Computed values

Within GGA-PBE, Zr4ZnGeC2 in P-6m2 is found to have a mean atomic volume of 16.8 A^3/atom.

zinc-blende Si₀.₅Ge₀.₅ (under an applied pressure of 2 GPa) was studied in CHGNet 0.3.0+D3(BJ) (machine-learned potential), where its mean atomic volume equals 20.8 A^3/atom.